Calculated properties

We ran r²SCAN on YPdAu (I4mm) and found that its net magnetic moment μ is 0.00 μ_B/atom.
When Mo25As19 (Cm) is calculated with r²SCAN, the net magnetic moment μ is 0.00 μ_B/atom.
We ran r²SCAN+rVV10 on HfSe3 (P2_1/m) and found that its net magnetic moment μ is 0.00 μ_B/atom.
When MnAlTi5TaO16 (Cmm2) is calculated with r²SCAN+U, the net magnetic moment μ is 0.00 μ_B/atom.
When BeCN2 (Pnma) is calculated with r²SCAN, the net magnetic moment μ is 0.00 μ_B/atom.
When Bi2Si4O11 (P4_2/m) is calculated with r²SCAN, the net magnetic moment μ is 0.00 μ_B/atom.
We ran optB86b-vdW on NiIrSb2 (P-3m1) and found that its net magnetic moment μ is 0.00 μ_B/atom.
When GdGa15As16 (I-43m) is calculated with HSEsol, the net magnetic moment μ is 0.22 μ_B/atom.
We ran r²SCAN+rVV10 on KRhSe2 (R-3m) and found that its net magnetic moment μ is 0.00 μ_B/atom.
We ran r²SCAN+rVV10 on K2PbSnIBrCl4 (P-1) and found that its net magnetic moment μ is 0.00 μ_B/atom.
When PmAl3 (P6_3/mmc) is calculated with r²SCAN (remark: 4f moments left out), the net magnetic moment μ is 0.00 μ_B/atom.
We ran r²SCAN on Pb2OsO6 (Fm-3m) and found that its net magnetic moment μ is 0.00 μ_B/atom.
We ran optB86b-vdW on InIrS3 (R3m) and found that its net magnetic moment μ is 0.00 μ_B/atom.
When Al3NbN4 (P6_3/mmc) is calculated with r²SCAN, the net magnetic moment μ is 0.00 μ_B/atom.
We ran HSE on AgTi2(PO4)3 (R-3c) and found that its net magnetic moment μ is 0.00 μ_B/atom.
We ran r²SCANh on Cu12Hg5CdIn11BS30 (P1) and found that its net magnetic moment μ is 0.00 μ_B/atom.
We ran r²SCAN+rVV10 on Sn2TeSe (Pmc21) and found that its net magnetic moment μ is 0.00 μ_B/atom.
When ScZrCu2As3 (P21/m) is calculated with r²SCAN, the net magnetic moment μ is 0.00 μ_B/atom.
We ran r²SCAN+rVV10 on Ir2AsP3 (P21) and found that its net magnetic moment μ is 0.00 μ_B/atom.
When WMo2Te6 (Pmn2_1) is calculated with r²SCAN+rVV10, the net magnetic moment μ is 0.00 μ_B/atom.
We ran r²SCAN+rVV10 on LiZn3In5Te2Se9 (C2) and found that its net magnetic moment μ is 0.00 μ_B/atom.
When BaScSi3 (P6/mmm) is calculated with r²SCAN+rVV10, the net magnetic moment μ is 0.00 μ_B/atom.
When Al2S3 (P31c) is calculated with vdW-DF3-opt2, the net magnetic moment μ is 0.00 μ_B/atom.
When YSc3O6 (Ia-3) is calculated with r²SCAN, the net magnetic moment μ is 0.00 μ_B/atom.
We ran r²SCAN+rVV10 on Na2Pd5AlI2Cl2 (I4/mmm) and found that its net magnetic moment μ is 0.00 μ_B/atom.
When ZrW2O8 (P213) is calculated with r²SCAN, the net magnetic moment μ is 0.00 μ_B/atom.
When InCr2Ti3N4 (P6_3/mmc) is calculated with r²SCAN, the net magnetic moment μ is 0.00 μ_B/atom.
When Ac2ScN3 (C2/c) is calculated with r²SCAN, the net magnetic moment μ is 0.00 μ_B/atom.
When CaCuMnO4 (Pmc2_1) is calculated with r²SCAN+U, the net magnetic moment μ is 0.29 μ_B/atom.
We ran r²SCAN+U on Pb2ThO4 (P4_2/mbc) and found that its net magnetic moment μ is 0.00 μ_B/atom.
We ran r²SCAN+D4 on Y5Cu2O4(OH)2Se2S2 (R-3m) and found that its net magnetic moment μ is 0.00 μ_B/atom.
We ran r²SCAN+U on WO3 (P2_12_12_1) and found that its net magnetic moment μ is 0.00 μ_B/atom.